{"formula": "LaCuSi", "sg": "P63/mmc", "xc": "r2SCAN", "CIE L*": 70, "CIELAB a*": 4, "CIE b*": 0.00, "C*": 4}
{"formula": "BiC4Ti6", "sg": "Cmcm, no. 63", "xc": "r2SCAN", "CIE L*": 73, "CIELAB a*": 0.00, "CIE b*": -1, "C*": 1}
{"formula": "AuPt2Zn6", "sg": "C2/m, no. 12", "xc": "r2SCAN", "CIE L*": 83, "CIELAB a*": -1, "CIE b*": 5, "C*": 5}
{"formula": "CGeHf3", "sg": "Cmcm, no. 63", "xc": "r2SCAN", "CIE L*": 71, "CIELAB a*": 0.00, "CIE b*": 0.00, "C*": 0.00}
{"formula": "La4Pd3Zn", "sg": "Pmm2, no. 25", "xc": "r2SCAN", "CIE L*": 76, "CIELAB a*": 3, "CIE b*": 7, "C*": 8}
{"formula": "Mg4Pd5Sb4", "sg": "R3m", "xc": "r2SCAN", "CIE L*": 52, "CIELAB a*": 14, "CIE b*": -22, "C*": 26}
{"formula": "Cu2F8Y", "sg": "I422, no. 97", "xc": "r2SCAN", "CIE L*": 33, "CIELAB a*": -4, "CIE b*": 1, "C*": 4}
{"formula": "In2P2Yb", "sg": "R-3m, no. 166", "xc": "r2SCAN", "CIE L*": 65, "CIELAB a*": 0.00, "CIE b*": -7, "C*": 7}
{"formula": "Y3Al4", "sg": "Cmcm", "xc": "r2SCAN", "CIE L*": 75, "CIELAB a*": -1, "CIE b*": 3, "C*": 3}
{"formula": "Sr2Ag2BiAs", "sg": "P-6m2", "xc": "r2SCAN+rVV10", "CIE L*": 75, "CIELAB a*": -4, "CIE b*": -5, "C*": 7}
{"formula": "Ag2AuCa4In", "sg": "R-3m, no. 166", "xc": "r2SCAN", "CIE L*": 75, "CIELAB a*": 20, "CIE b*": 10, "C*": 22}
{"formula": "AuBa2Si2", "sg": "C2/m, no. 12", "xc": "r2SCAN", "CIE L*": 70, "CIELAB a*": 1, "CIE b*": 0.00, "C*": 1}
{"formula": "AlSi2Y2", "sg": "Immm, no. 71", "xc": "r2SCAN", "CIE L*": 76, "CIELAB a*": -1, "CIE b*": 2, "C*": 2}
{"formula": "BiGeTe3", "sg": "C2/m, no. 12", "xc": "r2SCAN+rVV10", "CIE L*": 85, "CIELAB a*": -1, "CIE b*": 1, "C*": 1}
{"formula": "CaPRh", "sg": "I4_1md, no. 109", "xc": "r2SCAN", "CIE L*": 77, "CIELAB a*": -2, "CIE b*": 2, "C*": 3}
{"formula": "GePt3Sc4", "sg": "R-3m, no. 166", "xc": "r2SCAN", "CIE L*": 69, "CIELAB a*": 2, "CIE b*": 7, "C*": 7}